| Compound | System | Functional | Remark | Result |
|---|---|---|---|---|
| amorphous In-Ga-Zn oxide (In:Ga:Zn = 10:1:1) | O atom (bonded to 4 In at 2.07 to 2.27 Å), defect-free, quenched sample 7 | LAK on r²SCAN geometries | such values missed their lab check; a learned potential made the glass | C_Q(¹⁷O) 2.02 MHz |
| non-crystalline Ga$_{2}$O$_{3}$ | O atom (bonded to 3 Ga; 3.00 Å from the defect) at interstitial H (charge +1; as a hydroxyl; nearest metals Ga at 2.4 Å, Ga at 2.4 Å, Ga at 2.8 Å, Ga at 3.0 Å and Ga at 3.3 Å) | LAK on r²SCAN geometries | such values missed their lab check; a learned potential made the glass | C_Q(¹⁷O) 5.84 MHz |
| amorphous In-Ga-O with In:Ga = 1:5 | O atom (bonded to 1 In and 2 Ga at 1.83 to 2.10 Å), defect-free, quenched sample 4 | r²SCAN with semicore states | such values missed their lab check; a learned potential made the glass | C_Q(¹⁷O) 5.72 MHz |
| amorphous In-Ga oxide (In:Ga = 3:1) | O atom (neighbours Ga at 1.86 Å (which has 3 O), In at 2.06 Å (5 O), In at 2.21 Å (5 O); 2.45 Å from the defect) at an O vacancy holding one H (charge -1; as H on metal; the missing O was bonded to 2 In and 2 Ga; nearest metals Ga at 1.8 Å, In at 2.3 Å, In at 2.6 Å, Ga at 3.4 Å and Ga at 3.5 Å) | LAK on r²SCAN geometries | such values missed their lab check; a learned potential made the glass; the structure isn't a minimum in HSE06; it may ionize in a larger cell; metals trap two of the electrons, and in HSE06 such forms are almost never as stable as charge +1; includes a lasting rearrangement of the glass | C_Q(¹⁷O) 5.73 MHz; quadrupolar asymmetry 0.29 |
| non-crystalline In–Ga–Zn oxide with [In]:[Ga]:[Zn] = 2:1:3 | O atom (bonded to 1 In, 1 Ga and 1 Zn at 1.82 to 2.08 Å), defect-free, quenched sample 4 | LAK on r²SCAN geometries | such values missed their lab check; a learned potential made the glass | C_Q(¹⁷O) 4.60 MHz |
| amorphous In-Zn-O with In:Zn = 2:1 | O atom (bonded to 2 In and 1 Zn at 1.98 to 2.25 Å), defect-free, quenched sample 7 | LAK on r²SCAN geometries | such values missed their lab check; a learned potential made the glass | C_Q(¹⁷O) 3.50 MHz |
| amorphous In-Zn oxide (In:Zn = 1:5) | O atom (bonded to 1 In and 3 Zn; 3.07 Å from the defect) at an O vacancy holding one H (charge +1; as H on metal; the missing O was bonded to 1 In and 3 Zn; nearest metals Zn at 2.0 Å, Zn at 2.2 Å, In at 2.6 Å, Zn at 2.7 Å and Zn at 3.2 Å) | LAK on r²SCAN geometries | such values missed their lab check; a learned potential made the glass | C_Q(¹⁷O) 2.18 MHz |
| amorphous In-Zn-O with In:Zn = 1:1 | O atom (bonded to 2 In and 2 Zn; 2.88 Å from the defect) at interstitial H (charge -1; as H on metal; nearest metals Zn at 1.7 Å, In at 1.9 Å, Zn at 2.9 Å, Zn at 3.3 Å and Zn at 3.4 Å) | r²SCAN | such values missed their lab check; a learned potential made the glass; usually not the lowest form at this charge; includes a lasting rearrangement of the glass | C_Q(¹⁷O) -2.32 MHz; quadrupolar asymmetry 0.52 |
| amorphous Ga-Zn-O with Ga:Zn = 1:1 | O atom (bonded to 2 Ga and 2 Zn; to 2 Ga and 1 Zn without the defect; 3.04 Å from the defect) at an O vacancy (charge 0; the missing O was bonded to 2 Ga and 1 Zn; nearest metals Ga at 1.4 Å, Zn at 1.8 Å, Ga at 2.0 Å, Zn at 3.1 Å and Zn at 3.2 Å) | LAK on r²SCAN geometries | such values missed their lab check; a learned potential made the glass | C_Q(¹⁷O) 3.14 MHz |
| amorphous In-Ga-O with In:Ga = 1:2 | O atom (bonded to 1 In and 3 Ga; 2.82 Å from the defect) at an O vacancy (charge 0; the missing O was bonded to 2 In and 2 Ga; nearest metals In at 1.8 Å, Ga at 2.1 Å, Ga at 2.1 Å, In at 2.6 Å and Ga at 3.3 Å) | LAK on r²SCAN geometries | such values missed their lab check; a learned potential made the glass | C_Q(¹⁷O) -3.53 MHz |
| amorphous InGaZnO$_{4}$ with a low mass density of 5.53 g cm⁻³ | O atom (neighbours Ga at 1.89 Å (which has 4 O), Zn at 1.93 Å (4 O), Zn at 1.96 Å (4 O); 2.8 Å from the defect) at an O vacancy holding one H (charge -1; as H on metal; the missing O was bonded to 1 Ga and 2 Zn; nearest metals Zn at 1.2 Å, Zn at 1.8 Å, Ga at 1.9 Å, Zn at 3.3 Å and Ga at 3.8 Å) | HSE06 on r²SCAN geometries | such values missed their lab check; a learned potential made the glass; it may ionize in a larger cell; metals trap two of the electrons, and in HSE06 such forms are almost never as stable as charge +1 | C_Q(¹⁷O) 3.51 MHz; quadrupolar asymmetry 0.70 |
| non-crystalline In–Ga–Zn oxide with [In]:[Ga]:[Zn] = 1:3:6 | O atom (bonded to 1 In and 3 Zn; 2.11 Å from the defect) at an O vacancy (charge +2; the missing O was bonded to 1 In and 3 Zn; nearest metals Zn at 2.2 Å, Zn at 2.2 Å, Zn at 2.3 Å, In at 2.4 Å and Zn at 3.0 Å) | r²SCAN | such values missed their lab check; a learned potential made the glass; includes a lasting rearrangement of the glass | C_Q(¹⁷O) 1.68 MHz; quadrupolar asymmetry 0.30 |
| amorphous In-Ga-Zn oxide (In:Ga:Zn = 1:4:1) | O atom (bonded to 1 In, 1 Ga and 1 Zn at 1.81 to 2.12 Å), defect-free, quenched sample 7 | r²SCAN with semicore states | such values missed their lab check; a learned potential made the glass | C_Q(¹⁷O) 4.73 MHz |
| non-crystalline In–Ga–Zn oxide with [In]:[Ga]:[Zn] = 3:1:1 | O atom (bonded to 4 In at 2.08 to 2.28 Å), defect-free, quenched sample 8 | r²SCAN with semicore states | such values missed their lab check; a learned potential made the glass | C_Q(¹⁷O) -1.16 MHz |
| non-crystalline In–Ga–Zn oxide with [In]:[Ga]:[Zn] = 3:2:1 | O atom (bonded to 2 In and 2 Ga; 3.76 Å from the defect) at interstitial H (charge +1; as a hydroxyl; nearest metals In at 2.5 Å, Zn at 2.5 Å, Zn at 2.8 Å, In at 2.9 Å and In at 3.0 Å) | LAK on r²SCAN geometries | such values missed their lab check; a learned potential made the glass | C_Q(¹⁷O) 2.62 MHz |
| amorphous In-Zn-O with In:Zn = 5:1 | O atom (bonded to 3 In; 2.43 Å from the defect) at interstitial H (charge +1; as a hydroxyl; nearest metals Zn at 2.4 Å, In at 2.7 Å, In at 2.8 Å, In at 3.0 Å and In at 3.5 Å) | HSE06 on r²SCAN geometries | such values missed their lab check; a learned potential made the glass | C_Q(¹⁷O) 2.51 MHz |
| non-crystalline In–Ga–Zn oxide with [In]:[Ga]:[Zn] = 1:2:1 | O atom (bonded to 2 Ga and 1 Zn; 3.86 Å from the defect) at an O vacancy holding one H (charge -1; as H on metal; the missing O was bonded to 1 In and 2 Zn; nearest metals Zn at 1.7 Å, Zn at 1.9 Å, In at 2.3 Å, Ga at 3.3 Å and Ga at 3.7 Å) | LAK on r²SCAN geometries | such values missed their lab check; a learned potential made the glass; metals trap two of the electrons, and in HSE06 such forms are almost never as stable as charge +1 | C_Q(¹⁷O) 5.21 MHz |
| non-crystalline In–Ga–Zn oxide with [In]:[Ga]:[Zn] = 1:1:2 | O atom (neighbours Ga at 1.93 Å (which has 3 O), Zn at 1.96 Å (4 O), In at 2.13 Å (5 O), Zn at 2.25 Å (5 O); 3.06 Å from the defect) at an O vacancy (charge 0; the missing O was bonded to 2 Ga and 1 Zn; nearest metals Ga at 1.5 Å, Ga at 1.7 Å, Zn at 2.0 Å, Zn at 3.5 Å and Ga at 3.6 Å) | LAK on r²SCAN geometries | such values missed their lab check; a learned potential made the glass | C_Q(¹⁷O) 2.48 MHz; quadrupolar asymmetry 0.33 |
| amorphous In-Zn-O with In:Zn = 1:2 | O atom (neighbours Zn at 1.97 Å (which has 4 O), Zn at 2.07 Å (5 O), In at 2.08 Å (5 O), In at 2.29 Å (5 O); 2.93 Å from the defect) at an O vacancy (charge 0; the missing O was bonded to 1 In and 3 Zn; nearest metals Zn at 1.7 Å, Zn at 1.8 Å, In at 2.2 Å, Zn at 2.7 Å and In at 3.0 Å) | HSE06 on r²SCAN geometries | such values missed their lab check; a learned potential made the glass; it may ionize in a larger cell; includes a lasting rearrangement of the glass | C_Q(¹⁷O) -3.82 MHz; quadrupolar asymmetry 0.68 |
| amorphous Ga-Zn-O with Ga:Zn = 5:1 | O atom (neighbours Ga at 1.84 Å (which has 4 O), Ga at 1.98 Å (4 O), Ga at 2.12 Å (5 O), Ga at 2.25 Å (5 O); 2.4 Å from the defect) at an O vacancy holding two H (charge 0; as two H on metals; the missing O was bonded to 3 Ga; nearest metals Ga at 1.7 Å, Ga at 1.9 Å, Ga at 2.1 Å, Zn at 2.9 Å and Ga at 3.0 Å) | r²SCAN | such values missed their lab check; a learned potential made the glass | C_Q(¹⁷O) -3.99 MHz; quadrupolar asymmetry 0.52 |
| amorphous Ga-Zn oxide (Ga:Zn = 1:5) | O atom (bonded to 3 Zn at 1.91 to 1.95 Å), defect-free, quenched sample 7 | r²SCAN with semicore states | such values missed their lab check; a learned potential made the glass | C_Q(¹⁷O) 2.53 MHz |
| amorphous In-Ga-O with In:Ga = 2:1 | O atom (bonded to 3 In and 1 Ga at 2.08 to 2.22 Å), defect-free, quenched sample 6 | r²SCAN with semicore states | such values missed their lab check; a learned potential made the glass | C_Q(¹⁷O) 1.23 MHz |
| non-crystalline In–Ga–Zn oxide with [In]:[Ga]:[Zn] = 2:3:1 | O atom (bonded to 1 In and 2 Ga at 1.84 to 2.25 Å), defect-free, quenched sample 7 | r²SCAN with semicore states | such values missed their lab check; a learned potential made the glass; the sign means little, as η is near 1 | C_Q(¹⁷O) -5.47 MHz |
| amorphous In-Ga-O with In:Ga = 1:1 | O atom (bonded to 3 Ga; 3.07 Å from the defect) at an O vacancy (charge +2; the missing O was bonded to 3 Ga; nearest metals Ga at 2.2 Å, Ga at 2.2 Å, Ga at 2.8 Å, Ga at 2.9 Å and Ga at 3.5 Å) | r²SCAN | such values missed their lab check; a learned potential made the glass | C_Q(¹⁷O) 6.27 MHz; quadrupolar asymmetry 0.56 |
| non-crystalline In–Ga–Zn oxide with [In]:[Ga]:[Zn] = 5:1:6 | O atom (bonded to 1 In and 3 Zn; 3.08 Å from the defect) at an O vacancy with one H 3.7 Å away (charge -1; as H on metal; the missing O was bonded to 2 In and 2 Zn; the metals nearest to the vacant site are Zn at 1.8 Å, In at 2.0 Å, Zn at 2.3 Å, In at 2.7 Å and In at 3.4 Å) | HSE06 on r²SCAN geometries | such values missed their lab check; a learned potential made the glass; it may ionize in a larger cell; metals trap two of the electrons, and in HSE06 such forms are almost never as stable as charge +1 | C_Q(¹⁷O) -1.62 MHz |
| amorphous Ga-Zn-O with Ga:Zn = 1:2 | O atom (bonded to 3 Zn; 2.64 Å from the defect) at an O vacancy holding one H (charge -1; as H on metal; the missing O was bonded to 1 Ga and 3 Zn; nearest metals Zn at 1.3 Å, Ga at 1.7 Å, Zn at 2.0 Å, Zn at 2.1 Å and Zn at 3.2 Å) | HSE06 on r²SCAN geometries | such values missed their lab check; a learned potential made the glass; it may ionize in a larger cell; metals trap two of the electrons, and in HSE06 such forms are almost never as stable as charge +1 | C_Q(¹⁷O) 5.26 MHz |
| non-crystalline In–Ga–Zn oxide with [In]:[Ga]:[Zn] = 5:1:3 | O atom (bonded to 1 In and 3 Zn at 1.92 to 2.32 Å), defect-free, quenched sample 5 | r²SCAN with semicore states | such values missed their lab check; a learned potential made the glass | C_Q(¹⁷O) -0.57 MHz |
| amorphous In-Ga-Zn oxide (In:Ga:Zn = 1:3:2) | O atom (bonded to 3 Ga; 3.88 Å from the defect) at interstitial H (charge +1; as a hydroxyl; nearest metals Zn at 2.3 Å, Ga at 2.3 Å, Zn at 2.8 Å, Ga at 2.9 Å and Ga at 3.0 Å) | HSE06 on r²SCAN geometries | such values missed their lab check; a learned potential made the glass; includes a lasting rearrangement of the glass | C_Q(¹⁷O) 4.84 MHz |
| non-crystalline In–Ga–Zn oxide with [In]:[Ga]:[Zn] = 3:1:2 | O atom (bonded to 1 In and 2 Ga; 2.70 Å from the defect) at an O vacancy (charge 0; the missing O was bonded to 4 In; nearest metals In at 2.0 Å, In at 2.1 Å, In at 2.2 Å, In at 2.6 Å and Ga at 3.5 Å) | LAK on r²SCAN geometries | such values missed their lab check; a learned potential made the glass; includes a lasting rearrangement of the glass | C_Q(¹⁷O) 4.98 MHz |
| amorphous Ga-Zn-O with Ga:Zn = 2:1 | O atom (neighbours Ga at 1.85 Å (which has 4 O), Ga at 1.87 Å (4 O), Ga at 1.92 Å (4 O); 3.99 Å from the defect) at an O vacancy (charge +2; the missing O was bonded to 2 Ga and 1 Zn; nearest metals Ga at 2.1 Å, Zn at 2.1 Å, Ga at 2.5 Å, Zn at 2.8 Å and Ga at 3.1 Å) | r²SCAN | such values missed their lab check; a learned potential made the glass; includes a lasting rearrangement of the glass | C_Q(¹⁷O) 5.53 MHz; quadrupolar asymmetry 0.33 |